Compound & System & Theory & Zero-point vibrational energy (ZPVE) [eV] & Lowest normal-mode frequency (harmonic) [cm-1] & Highest harmonic vibrational frequency [cm-1] \\
\hline
gaseous MoOCl4 & name: tetrachlorooxomolybdenum & ωB97X-D3(BJ) & 0.249 & 44 & 1145 \\